Compound & Symmetry & System & measured & Theory & Remark & Result \\
\hline
RbMg4Sb3 & R-3m & - & - & PBEsol & - & frequency of the lowest Γ-point optical mode (negative values denote imaginary frequencies) 47.35 cm-1 \\
La3Fe2RuCo6 & C2/m & - & - & HSE12 & - & atomic volume 20 Å3/atom \\
PbB2GeO6 & R-3 & on the lattice of CaB2GeO6 & - & PBEsol & - & computed minimum direct energy gap 4.194 eV \\
GaN & R3m, rhombohedral & at a pressure of 7.5 GPa & GaN (P63mc) at ambient pressure: band gap = 3.3 eV (0 K, direct) & r²SCAN+D4 & - & computed Eg 2.5 eV \\
RbCuO & I4/mmm & - & - & PBEsol & - & frequency of the lowest Γ-point optical mode (negative values denote imaginary frequencies) 48.30 cm-1 \\
Ga2CoNb & P4/mmm, tetragonal & -3% strain applied along the [100] axis & - & MACE-MPA-0 (machine-learned potential) & without LO-TO splitting & top zone-centre optical mode 230 cm-1 \\
CsZn2BO3Cl2 & R32 & -1.5% biaxial strain in the (0001) plane, other dimensions held & - & SevenNet-0 (machine-learned potential) & - & frequency of the lowest Γ-point optical mode (negative values denote imaginary frequencies) 29.81 cm-1 \\
In4AuPd & P4/mmm, tetragonal & - & - & PBEsol & - & electrical resistivity at 300 K 7 micro-ohm cm \\
HfSiS4 & I41/amd, tetragonal & - & - & r²SCAN & - & static dielectric constant ε0 14 \\
Mo2MgSe4 & Fd-3m, cubic & - & - & HISS & not the ground state & net magnetization 0.9 μB per atom \\
GaAu2Mn & Fm-3m, cubic & +2.4% strain applied along the [110] axis & - & PBEsol & - & frequency of the lowest Γ-point optical mode (negative values denote imaginary frequencies) 77.73 cm-1 \\
Sc4AsSe3 & Cmmm, orthorhombic & (001) plane strained biaxially by +3%, remaining dimensions unchanged & - & HSE06 & without LO-TO splitting & top zone-centre optical mode 255 cm-1 \\
ordered In0.5Ga0.5S & R3m, rhombohedral & - & - & rev-vdW-DF2 & - & atomic volume 24 Å3/atom \\
Al3P2As & Imm2, orthorhombic & - & - & PBEsol & - & unit-cell parameter a 3.916 Å; lattice parameter b 11.74 Å; unit-cell parameter c 5.535 Å; calculated density 2.842 g/cc; average nearest-neighbour interatomic distance 2.380 Å; smallest first-neighbour distance of phosphorus 2.368 Å \\
La3YPSbBi2 & Pm & - & - & r²SCAN & - & calculated density 6.814 g/cc; average nearest-neighbour interatomic distance 3.121 Å; unit-cell parameter a 7.851 Å; lattice parameter b 4.506 Å; unit-cell parameter c 7.870 Å; interaxial angle β in the conventional cell 109.6 degrees \\
Rb4PI & R-3m, rhombohedral & - & - & PBEsol & - & bulk modulus K 9 GPa \\